Computed values

At the HSE06 hybrid DFT level, C on Si's site near the interface of nitrided SiO2 on the polar faces of 4H-SiC (1.1 Å into the 4H-SiC from interface 2, the C face, (000-1), of 4H-SiC against nitrided SiO2, at a site bonded to 2 C + 2 N) (remark: one site in one model; this method missed its lab check) shows an A_iso(C-13) at the site of maximum spin density, q = -1 of 104.0 MHz.